Computed values

formula, symmetry, theory, energy of formation [eV per atom], lab value
Ba4Fe4PO32S7, P1, r²SCAN+U, -2.14, -
Ta2Co2AlSb, I-42d, r²SCAN, -0.35, -
Ta2BC, Cmcm, PBEsol, -0.74, -
Hf2Sc3RbN6, P-3m1, r²SCAN, -1.86, -
Nb3BiO10, Fddd, r²SCAN, -2.23, -
As15Te2S16Br15, P1, HSE06+D3, -0.25, -
As2Se3, Pna21, r²SCAN+D4, -0.12, As2Se3 (phase not stated): formation enthalpy = -24.5 kcal/mol (298 K)
Pd7B4, C2/c, r²SCAN, -0.22, -
Bi2Se3, Cmcm, r²SCAN+rVV10, -0.41, "Bi2Se3 (R-3m): formation enthalpy = -139.95 kJ/mol, or -0.2901 eV/atom"
Ba16CuAl6TaSb8S40, Cm, HSEsol, -1.53, -
MnNi3O4, I4/mmm, r²SCAN+U, -1.40, -
BaLaMgFeO5, P4mm, HSE06, -2.72, -